PET-OMat-S (machine-learned potential) predicts that a Bi_Mg center in chalcopyrite magnesium silicon arsenide (1 in 16) has a substitution energy of 2.2 eV.
r2SCAN meta-GGA predicts that a Cl_S center (site 3 of 3) in PtBa6S5 in C2/m (1 in 15) has a substitution energy of 0.4 eV.
HSE06 hybrid DFT predicts that a Ru_Si center in tantalum disilicide in P3212 (1 in 18) has a substitution energy of 1.7 eV.
PET-OMat-S (machine-learned potential) predicts that a Cu_Ni center (next to 3 Sb) in Ni2La2SbP in P-6m2 (1 in 8) has a substitution energy of 0.2 eV.
r2SCAN meta-GGA gives a Zr_Sr center in CrCuSrAs2 in I-4m2 (1 in 5) a substitution energy of 2.4 eV.
r²SCAN+rVV10 predicts that vanadium incorporated on the Mn sublattice in Pd5MnS in P4/mmm (1 in 4) has a substitution energy of 0.7 eV.
r2SCAN meta-GGA predicts that a P_Se center (3-fold site) in Rh6LaSe8 in R-3 (1 in 16) has a substitution energy of 0.1 eV.
r2SCAN meta-GGA gives a Co_Cr center in CrMo4Ta3 in P4/mmm (1 in 4) a substitution energy of 0.3 eV.
vdW-DF-cx predicts that a Zn_In center in In4HfMg3 in C2/m (1 in 16) (remark: doubtful: it includes the strain energy of another functional's geometry) has a substitution energy of -0.1 eV.
MACE-MPA-0 (machine-learned potential) predicts that Ta substituting for Ga in FeCo2Ga in Fm-3m (1 in 8) has a substitution energy of 0.8 eV.
PET-MAD-S 1.6 (machine-learned potential) gives a Pd_Ag center in AgCa2Si3 in Fmmm (1 in 4) a substitution energy of -1.4 eV.
HSE06 hybrid DFT predicts that P substituting for Te (site 4 of 5) in Ge6STe5 in P1 (1 in 10) has a substitution energy of 0.8 eV.
r2SCAN meta-GGA predicts that an In_Zn center (site 2 of 8) in Zn8S3Se4Te in P3m1 (1 in 24) has a substitution energy of 1.8 eV.
r2SCAN meta-GGA gives a Zn_Ge center (5-fold site) in AlCu4Y2Ge3 in C222 (1 in 9) a substitution energy of 1.0 eV.
DFT-LDA gives a Te_I center (next to 1 Li and 2 Sc) in ScLiI4 in C2/m (1 in 24) (remark: doubtful: it includes the strain energy of another functional's geometry) a substitution energy of 2.3 eV.
r2SCAN meta-GGA gives a Si_As center in AsP3 in R3 (1 in 18) a substitution energy of 0.8 eV.
PET-OMat-S (machine-learned potential) gives a Co_Pt center (site 2 of 3) in Pt3Ti4ZrSi8 in Pm (1 in 6) a substitution energy of 0.3 eV.
optB88-vdW gives a Sn_Al center (site 2 of 4) in Al8Mo3 in C2/m (1 in 24) (remark: doubtful: it includes the strain energy of another functional's geometry) a substitution energy of 1.9 eV.
HSE06 hybrid DFT predicts that a Gd_Bi center in bismuth oxytelluride in I4/mmm (1 in 10) has a substitution energy of -5.6 eV.
rev-vdW-DF2 gives a Bi_Te center (site 3 of 3) in Nb2Hf2S5Te3 in Pm (1 in 6) a substitution energy of 1.2 eV.
r2SCAN meta-GGA predicts that a Cd_Al center (site 2 of 3) in Al3P2As in Cmc21 (1 in 36) (remark: doubtful) has a substitution energy of 2.0 eV.
r2SCAN meta-GGA predicts that a Pb_Mg center in AuMgBa2 in R3m (1 in 7) has a substitution energy of -0.9 eV.
r²SCAN+rVV10 gives an Au_Ir center (site 1 of 2) in IrTa in Pmma (1 in 12) a substitution energy of 1.3 eV.
HSE06 hybrid DFT gives a Pb_Cr center in GaCrSe3 in Cc (1 in 6) (remark: doubtful: it includes the strain energy of another functional's geometry) a substitution energy of 2.1 eV.